{"formula": "interstitial C near the interface of nitrided SiO2 on 4H-SiC(11-20)", "case": "0.9 Å into the 4H-SiC from interface 2, bonded to 1 O at charge +2, bonded to 1 N + 3 Si at charge -2", "xc": "HSE06", "remark": "one site in one model; includes a wider rearrangement of the stack; this method missed its lab check", "thermodynamic transition level ε(-1/-2) relative to the 4H-SiC valence band maximum [eV]": 3.06, "-1/-2 transition level below the CBM of 4H-SiC [eV]": 0.08, "Fermi level above the amorphous SiO2 VBM at which charge states -1 and -2 have equal formation energy [eV]": 5.65, "EC − Et (-1/-2, a-SiO2) [eV]": 1.82}
{"formula": "Si occupying one C site near the interface between (0001)-oriented 4H-SiC and its Al2O3 overlayer", "case": "interface 2: Al2O3 on the (000-1) C-polar face of 4H-SiC, site 3.2 Å into the 4H-SiC, 4 Si neighbours", "xc": "r2SCAN", "remark": "one site in one model; the same calculation in HSE06 missed its lab check", "thermodynamic transition level ε(+1/0) relative to the 4H-SiC valence band maximum [eV]": 0.15, "thermodynamic transition level ε(0/-2) relative to the 4H-SiC valence band maximum [eV]": 1.95}